Q: What does LAK ΔSCF on r2SCAN geometries give for an O atom (of a hydroxyl; neighbours Ga at 1.92 Å (which has 4 O), In at 2.21 Å (6 O), Zn at 2.29 Å (5 O); H at 0.982 Å; 0.98 Å from the defect) at interstitial H (charge +1; as a hydroxyl; nearest metals Zn at 2.2 Å, Ga at 2.3 Å, In at 2.4 Å, In at 2.6 Å and Zn at 2.7 Å) in amorphous-phase InGaZnO<sub>4</sub> (remark: a learned potential made the glass; without the cell's charged background, about 0.2 eV higher per unit of positive charge)?
A: The O 1s core-level binding energy shift relative to the O average in the defect-free film is 2.06 eV.